Computed values

Calculations on Ge on Ga's site next to interstitial F in wurtzite GaN (space group P63mc) (in its lowest form at each charge) with HSE06 hybrid DFT (remark: not checked against measurements) yield a lowest principal value of the elastic dipole (positive if it expands the crystal) (charge 0) of 7.8 eV, a middle principal value of the elastic dipole (positive if it expands the crystal) (charge 0) of 8.0 eV and a highest principal value of the elastic dipole (positive if it expands the crystal) (charge 0) of 8.5 eV. With r²SCAN ΔSCF on r²SCAN+rVV10 geometries, we obtain for a C atom (bonded to 2 O and C) of intact adsorbed tBuCOOH on dried a-SiO<sub>2</sub> slab with a free OH coverage of 1.4 nm⁻² and strained Si exposed at the surface (coverage = 0.69/nm2) (remark: not checked against measurements; one small patch, and a learned potential made the glass; the surface is metastable, as it has a lower form; at best metastable, as a reacted form is lower) an initial-state part of the C 1s shift (relative to C bonded to 2 O and C in gaseous tBuCOOH) of 2.39 eV. With r2SCAN meta-GGA, we obtain for an O atom (bonded to 1 Ga and 2 Zn; 2.52 Å from the defect) at an O vacancy holding two H (charge +2; as one H on metal and a hydroxyl; the missing O was bonded to 2 Ga and 1 Zn; nearest metals Ga at 1.7 Å, Ga at 2.1 Å, Zn at 2.2 Å, Zn at 3.3 Å and Zn at 3.5 Å) in amorphous Ga-Zn oxide (Ga:Zn = 1:1) (remark: not checked against measurements; a learned potential made the glass; without the cell's charged background, about 0.2 eV higher per unit of positive charge; with the core hole its sign may differ) an initial-state O 1s binding-energy shift (relative to its element's mean in the defect-free film) of -0.20 eV and an initial-state O 1s binding-energy shift (relative to the same atom without the defect) of 0.08 eV. Calculations on the reactant complex of the gas-phase oxidative addition RhCl(PF3)2 + Si2H6 → Rh(SiH3)2Cl(PF3)2 (singlet) with PW6B95-D3(BJ)//ωB97X-D3(BJ) (remark: not checked against measurements) yield an enthalpy at 298 K relative to the separated reactants of -97.1 kJ/mol. With r²SCAN-D4/SMD//B3LYP-D4, we obtain for SiGe cluster model SiH(GeH<sub>3</sub>)<sub>2</sub>-H undergoing Si-H oxidation by aqueous HO<sub>2</sub>⁻ (stepwise oxidative pathway, 1 M etchant, 3 added explicit waters) (remark: this method missed its lab check) a Gibbs energy of the reactant complex relative to the separated reactants (25 °C) of 21.7 kJ/mol, a Gibbs energy of the first transition state relative to the separated reactants (Si-O forms, 25 °C) of 30.3 kJ/mol, a Gibbs energy of the intermediate relative to the separated reactants (adduct, 25 °C) of 12.9 kJ/mol, a Gibbs energy of the second transition state relative to the separated reactants (H-O forms, Si-H breaks, O-O breaks and H transfer, 25 °C) of 40.4 kJ/mol and a Gibbs energy of the product complex relative to the separated reactants (25 °C) of -412.0 kJ/mol. With PBE0-D3(BJ)//ωB97X-D3(BJ), we obtain for the polar dissociation of an isolated PtOF<sub>2</sub> molecule to PtF<sub>2</sub>⁺ and O⁻ by electron impact (remark: not checked against measurements) a thermochemical threshold energy at 0 K of 12.42 eV. With RPBE on rescaled r²SCAN geometries, we obtain for cleavage along a (111) plane doped with As at Cu sites in Cu (space group Fm-3m, no. 225) (arsenic sheet concentration 4.52/nm², equivalent to 1 in every 4 primitive planar cells, neutral supercell, split at an interlayer distance of 2.06 Å) (remark: not checked against measurements) a change in the rigid work of separation per As atom (from the pure crystal's) of -0.93 eV, a peak traction (in rigid separation, estimated at r2SCAN's peak opening) of 13.3 GPa and a relative change in the peak traction (from the pure crystal's, estimated at r2SCAN's peak opening) of -23.4 %. Calculations on the reaction Rh(CH3C(O)CHC(CH2)O)* → Rh* + CH3C(O)CHC(CH2)O* on Rh(111) with RPBE//rev-vdW-DF2 (remark: this method puts whole depositions too far uphill) yield a reaction energy (each species adsorbed separately) of 0.40 eV. Calculations on the reaction cyclo[CH2CH2CH2CH2CH2CH2CH2CH]* → cyclo[CH2CH2CH2CH2CH2CH2CHCH]* + H* on Si-terminated IrSi(011) (axes b < a < c) with rev-vdW-DF2 yield a C-H distance in the transition state (breaking bond) of 1.72 Å, a magnitude of the transition state's imaginary frequency (rigid slab) of 319 cm-1, a net Bader charge on the adsorbate in the transition state of -0.35 e and a zero-point correction to the forward barrier of -0.18 eV. Calculations on the gas-phase ligand exchange Ir(acac)(CO)2 + SiH(CH3)3 → IrH(CO)2 + Si(CH3)3(OC(CH3)(CHC(CH3)(O))) (acac: acetylacetonate) with r²SCAN-D4//ωB97X-D3(BJ) (remark: not checked against measurements) yield a transition-state enthalpy at 298 K (relative to the separated reactants, singlet path, step 1 of 2) of 65.5 kJ/mol. Calculations on a C atom (in C2H6N; bonded to 3 H and N; one of 2 alike) of the adsorbed product of the step SiMe2(NMe2)2 → SiMe2(NMe2)* + NMe2* on clean TiN(100) (coverage = 0.86/nm2) with r²SCAN+rVV10 (remark: the product may have lower forms) yield a shortest bond length C-H of 1.10 Å, a longest bond length C-H of 1.11 Å, a bond length C-N of 1.44 Å and a height above the adsorbate-free surface's top heavy atom of 2.9 Å. With DFT-LDA, we obtain for antipolar orthorhombic (Pbca) HfO<sub>2</sub> doped with 6.25 cat.% Ti (in-plane lattice fixed to the polar phase's (111) plane at 0% biaxial strain, most stable orientation of this phase, one Hf<sub>30</sub>Ti<sub>2</sub>O<sub>64</sub> special quasirandom structure) (remark: not checked against measurements) a theoretical band gap (counting any defect levels) of 3.06 eV. Calculations on TiO<sub>2</sub> crystallized in the anatase phase (pseudomorphic (101) layer, equibiaxial strain +2%, crystal symmetry C2/m) with DFT-LDA (remark: not checked against measurements) yield a strain energy relative to the stress-free cell of 24.9 meV per formula unit and a mean in-plane stress (positive if tensile) of 5.8 GPa. Calculations on D019 SnNi<sub>3</sub> (single-crystalline, specularity parameter p = 0, average over crystal orientations) with r²SCAN + a Boltzmann size-effect model (remark: not checked against measurements; its bulk resistivity comes from a calculation that missed its lab check) yield a square-wire resistivity at 295 K (5 nm wide) of 46.9 μΩ cm, a square-wire resistivity at 295 K (10 nm wide) of 30.3 μΩ cm, a square-wire resistivity at 295 K (20 nm wide) of 21.8 μΩ cm and a square-wire resistivity at 295 K (50 nm wide) of 16.7 μΩ cm. Calculations on a missing O atom near the interface of noncrystalline Al<sub>2</sub>O<sub>3</sub> with the β-Ga<sub>2</sub>O<sub>3</sub>(-201) surface (1.4 Å into the amorphous Al2O3 from interface 1, total charge +1, reaction: H in the O vacancy → the vacancy + H on a nearby anion) with r²SCAN + transition-state theory with a kT/h prefactor (remark: one path at one site in one model; not checked against measurements) yield a log10 of the zero-point-corrected forward rate per second (at 125 °C) of -23.1 and a log10 of the zero-point-corrected forward rate per second (at 400 °C) of -8.2. With PBEsol ΔSCF on r²SCAN geometries, we obtain for Ge on Al's site next to O on N's site in wurtzite AlN (space group P63mc) (charge 0, atom: Al with 1 O at 1.81 Å and 3 N at 1.89 to 1.90 Å, 1.8 Å from the defect) (remark: such values missed their lab check, which had only other elements) a core-level Al 2p binding-energy shift (relative to the perfect crystal) of 0.30 eV. With ωB97X-D3(BJ), we obtain for gaseous MoOCp2 a dipole moment of 2.94 D. Calculations on the reaction Si-H* + SiCl4 → Si-Cl* + SiHCl3 on Si(110), with one H on each top Si atom (1.25 nm² cell) with ωB97M-V//r²SCAN+rVV10 (remark: r2SCAN+rVV10 missed its lab check on barriers) yield an activation barrier (from the adsorbed state) of 2.12 eV and a transition-state energy (relative to the separated reactants) of 1.76 eV. With rev-vdW-DF2, we obtain for a single Au adatom on bare θ-TaN(0001), ending in Ta a distance to the nearest Ta atom (at its lowest site) of 2.71 Å, a height above the clean surface's outermost atom (at its lowest site) of 2.09 Å, a Bader charge (at its lowest site) of -0.64 e and a magnitude of its Hirshfeld spin moment (at its lowest site) of 0.00 μB. With GGA-PBEsol, we obtain for a substitutional gold impurity at the aluminum site in L12 ScAl<sub>3</sub> (remark: not checked against measurements) a lowest principal value of the elastic dipole (positive if it expands the crystal) of -1.4 eV, a middle principal value of the elastic dipole (positive if it expands the crystal) of 1.1 eV and a highest principal value of the elastic dipole (positive if it expands the crystal) of 1.1 eV. Calculations on formation of the OH⁻ fragment ion from gas-phase Ru(OH)<sub>2</sub>⁻ by neutral loss of Ru(OH) with ωB97M-V//ωB97X-D3(BJ) (remark: not checked against measurements) yield a dissociation energy at 0 K of 3.74 eV. Calculations on the gas-phase dissociation ZrCl3(OSiMe3)⁺ → ZrCl2(OSiMe3)⁺ (rearranged) + Cl with ωB97M-V//ωB97X-D3(BJ) (remark: not checked against measurements) yield a dissociation energy at 0 K of 2.08 eV. Calculations on initially bare (-111)-oriented monoclinic HfO<sub>2</sub> with 0.8 × 10¹⁴ S atoms/cm² incorporated in place of O (cell area 1.31 nm²) with r²SCAN+rVV10 yield a mean Bader charge (added S bonded to 3 Hf) of -1.23 e and a mean S-Hf bond length (added S bonded to 3 Hf) of 2.615 Å. Calculations on a lone iridium adatom at an A step on Ir(111) whose edge has ruthenium in every second site with transition-state theory on RPBE with PBEsol's prefactor (remark: the same calculation in r2SCAN+rVV10 missed its lab check on barriers; the added element's arrangement is assumed) yield a rate per path of hopping along the step's foot (25 °C) of 7.7e-08 s⁻¹, a rate per path of hopping along the step's foot (100 °C) of 0.00073 s⁻¹, a rate per path of hopping along the step's foot (250 °C) of 25 s⁻¹ and a rate per path of hopping along the step's foot (400 °C) of 8100 s⁻¹.